DFT results

According to r²SCAN+rVV10, a vacuum-separated ZrO₂ (1̄01) slab containing 8 cation layers and constructed from the monoclinic structure (space group P21/c) (with 3 adsorbed HF per face in a 35 Å² surface unit cell) (remark: not checked against measurements) has a mean cation Bader charge QB in cation layer 1 from the surface, averaged over the upper and lower faces of 2.74 e, a mean cation Bader charge QB in cation layer 2 from the surface, averaged over the upper and lower faces of 2.67 e, a mean cation Bader charge QB in cation layer 3 from the surface, averaged over the upper and lower faces of 2.67 e and a mean cation Bader charge QB in cation layer 4 from the surface, averaged over the upper and lower faces of 2.67 e.

At the r²SCAN+rVV10 level, a free-standing (001) film of 4 cation layers cut from polar orthorhombic (Pca21) Hf0.5Zr0.5O2 (polar axis c, Hf and Zr in alternate planes, in-plane lattice relaxed, with areas as cut, bare, faces named by its polarization as cut) (remark: not checked against measurements; the film left that phase as it relaxed, and what it became depends on the search) shows an average cation Bader charge in cation layer 1 (counted from the positive polar surface) of 2.61 e, an average cation Bader charge in cation layer 2 (counted from the positive polar surface) of 2.64 e, an average cation Bader charge in cation layer 3 (counted from the positive polar surface) of 2.64 e and an average cation Bader charge in cation layer 4 (counted from the positive polar surface) of 2.61 e.